With ωB97X-D3(BJ), we obtain for gaseous ZrF4(NMe3)⁻ (doublet, anion of: tetrafluoro(trimethylamine)zirconium) (remark: the ion is at best metastable) a maximum Hirshfeld net spin (α − β) at any one fluorine centre of 0.04 and a Hirshfeld spin population on the trimethylamine ligand of 0.08.
With ωB97X-D3(BJ), we obtain for gaseous ZrF4(C2H4)⁻ (doublet, anion of: (ethylene)tetrafluorozirconium) a maximum Hirshfeld net spin (α − β) at any one fluorine centre of 0.02 and a Hirshfeld spin population on the ethylene ligand of 0.71.
With ωB97X-D3(BJ), we obtain for gaseous TaF4Cl⁻ (doublet, anion of: chlorotetrafluorotantalum) a maximum Hirshfeld net spin (α − β) at any one fluorine centre of 0.06 and a Hirshfeld spin population on the Cl atom of 0.07.
With ωB97X-D3(BJ), we obtain for gaseous SnF4(SMe2)⁻ (doublet, anion of: (dimethyl sulfide)tetrafluorotin) a maximum Hirshfeld net spin (α − β) at any one fluorine centre of 0.13 and a Hirshfeld spin population on the dimethyl sulfide ligand of 0.08.
With ωB97X-D3(BJ), we obtain for gaseous GaF3(NCMe)⁺ (doublet, cation of: (acetonitrile)trifluorogallium) a maximum Hirshfeld net spin (α − β) at any one fluorine centre of 0.51 and a Hirshfeld spin population on the acetonitrile ligand of 0.00.
With ωB97X-D3(BJ), we obtain for gaseous RhHF2 (name: difluorohydridorhodium) a maximum Hirshfeld net spin (α − β) at any one fluorine centre of 0.19.
With ωB97X-D3(BJ), we obtain for gaseous (CF3)2CO⁻ (doublet, anion of: hexafluoroacetone) a maximum Hirshfeld net spin (α − β) at any one fluorine centre of 0.03, a minimum Hirshfeld spin population on any C atom of 0.06, a maximum Hirshfeld net spin (α − β) at any one carbon centre of 0.35 and a Hirshfeld spin population on the O atom of 0.40.
With ωB97X-D3(BJ), we obtain for gaseous TaF5(NHMe2)⁻ (doublet, anion of: (dimethylamine)pentafluorotantalum) a maximum Hirshfeld net spin (α − β) at any one fluorine centre of 0.06 and a Hirshfeld spin population on the dimethylamine ligand of 0.04.
Calculations on gaseous SiF3(NHtBu)⁻ (doublet, anion of: (tert-butylamino)trifluorosilane) with ωB97X-D3(BJ) (remark: the ion is at best metastable) yield a maximum Hirshfeld net spin (α − β) at any one fluorine centre of 0.10 and a Hirshfeld spin population on the tert-butylamido ligand of 0.06.
With ωB97X-D3(BJ), we obtain for gaseous SnF4(C2H4)⁻ (doublet, anion of: (ethylene)tetrafluorotin) a maximum Hirshfeld net spin (α − β) at any one fluorine centre of 0.02 and a Hirshfeld spin population on the ethylene ligand of 0.85.